Simulation summary

At the r2SCAN on r2SCAN+rVV10 geometries level, the adsorbed product of the step W(CO)5* → W(CO)4* + CO* (earlier: W(CO)6 dissociates at its bond to CO) on adsorbate-free Pt (111) facet (adsorbate coverage of 0.94 per nm²) (remark: the program warned about the relaxation's electronic state; the product may have lower forms) shows a work function with the adsorbate of 6.10 eV.